## 4H-SiC (space group P6₃mc), substitutional Ag on the Si site (Ag_{Si}), 4H polytype, hexagonal (h) Si site, neutral, 3 unpaired electrons, 1e20 defects/cm³
r2SCAN + T-matrix and Boltzmann transport results
remark: this method missed its lab check; leaves out scattering by the defect's spin or reorientation
average inverse relaxation time for phonon-defect scattering at 2 THz (mass term only): 0.72 ns⁻¹
average inverse relaxation time for phonon-defect scattering at 3 THz (mass term only): 5.3 ns⁻¹
average inverse relaxation time for phonon-defect scattering at 4 THz (mass term only): 33 ns⁻¹
average inverse relaxation time for phonon-defect scattering at 6 THz (mass term only): 370 ns⁻¹
average inverse relaxation time for phonon-defect scattering at 8 THz (mass term only): 85 ns⁻¹
average inverse relaxation time for phonon-defect scattering at 12 THz (mass term only): 64 ns⁻¹